DFT results

r2SCAN with half a core hole run on a-InGaZnO4 obtained at a quenching rate of 270 K ps⁻¹, O atom (neighbours Ga at 1.85 Å (which has 4 O), Zn at 1.91 Å (4 O), Zn at 1.97 Å (4 O)), non-defective cell, melt-quench realization 1, spectrum broadened by 1 eV, photon energies calibrated using the experimental ZnO peak (remark: not checked against measurements; a learned potential made the glass) finished: oxygen K-edge photoabsorption cross section at peak 1 of 2 = 1.10 Mb, cross section at the 2nd of 2 maxima in the O K-edge NEXAFS = 0.73 Mb